Calculated properties

## monoclinic Fe$_{2}$CoNi$_{2}$ (Cm, no. 8)
MEAM (force field) results
mean atomic volume: 11.4 A^3/atom